Compound  System  Functional  Force pulling the Si back (at 49.03 fs) [eV/Å]  Force pulling the Si back (at 60.52 fs) [eV/Å]  Force pulling the Si back (at 75.92 fs) [eV/Å]  Force pulling the Si back (at 93.03 fs) [eV/Å]  Force pulling the Si back (at 115.03 fs) [eV/Å]
hydrogen-terminated silicon (111) surface with one H on each topmost atom  recoil ejection of Si from the surface, kick along the outward normal to the Si atom, which has 4 Si-Si bonds to the surface and lies 2.26 Å below the highest atom, 1.15 nm² cell at 0 K, one trajectory after a recoil of 13.28 eV  r²SCAN molecular dynamics  3.29  1.80  1.04  0.81  0.32